PBE run on Al₂Co₅Pt in No. 166 finished: formation energy = -0.24 eV/atom
vdW-DF-cx run on antifluorite Rh₂P finished: formation energy = -0.69 eV/atom
PBE run on In₂BSb₃ in No. 164, (112̄0) biaxial strain, ε = +2% finished: density of states within about 0.2 eV of the Fermi level = 0.448 states/eV per atom
PBEsol run on Pb2CGe in P3m1 finished: lowest optical phonon at the zone centre (negative if imaginary) = 28.42 cm⁻¹